zinc dihydride in Cmce by rev-vdW-DF2 => ΔE_f 0.3 eV atom⁻¹
(OF2)(SF6) in Cm by the Bethe-Salpeter equation for an X-ray absorption spectrum (on r²SCAN's bands) => Bethe–Salpeter O 1s photoabsorption cross section at the lowest-energy peak 10.35 Mb
Ga4V2O9 in P-3c1 by r²SCAN+U => net spin moment 0.0 μB per atom
ZnF2 in Pa-3 by DFT-r2SCAN => net spin moment 0.0 μB per atom
SrSi2O5 in Pnma by r²SCAN+rVV10 => ΔE_f -3.2 eV atom⁻¹
Tl3InSe4 in I-42m, temperature: 600, bands: hse06, carriers: electrons, doping: 19 by strained cells' stresses (r²SCAN+rVV10) => AMSET input longitudinal modulus 52 GPa
antiperovskite Sr3SbN in Pm-3m by r²SCAN+rVV10 => mean atomic volume 28 Å^3/atom
Lu2CrTh3O12 in Cm by DFT-r2SCAN => compression modulus 121 GPa